Calculated properties

* brownmillerite Sr2In2O5, -1% uniaxial strain along [001]: HISS calculated minimum direct band gap 2.998 eV
* GaAl2BAs4 [P3m1]: PET-OMAD-S (machine-learned potential) ΔH_f -0.1 eV atom⁻¹
* ordered Mg0.2Zn0.8O [No. 166]: PBEsol G_Hill 75.08 GPa, Young's modulus E in the Hill approximation 197.8 GPa, elastic modulus C11 295.3 GPa, elastic modulus C12 128.4 GPa, elastic modulus C13 117.8 GPa
* CsYBiH [No. 156]: LDA (remark: without LO-TO splitting) highest Γ-point phonon frequency 1254 cm-1
* BaZn3Al4 [No. 123], on the lattice of CaZn3Al4: r²SCAN resistivity ρ at 300 K 9 μΩ cm
* Y5Mg [P-6m2]: r²SCAN volume per atom 32 Å³/atom
* Pt2CoAl3 [No. 123], +0.75% uniaxial strain along [110]: HSE06 lowest q = 0 optical phonon frequency ν_opt (minus sign if imaginary) 49.83 cm-1
* Cs2Li2OIBr [No. 107]: PBEsol (remark: without LO-TO splitting) highest Γ-point phonon frequency 397 cm-1